First-principles data

interstitial O atom at the boundary between fcc Ir grains meeting on (1 4̄ 1)/(1̄1 4̄ 5), asymmetric Σ27, 35.4°, site ranked 88 of 123 from the most stable by a learned potential, 1.06 solute atoms per nm² by RPBE (remark: not checked against measurements) -> solute energy relative to that at its most favourable site in bulk Ir (negative values indicate a segregation tendency) -0.06 eV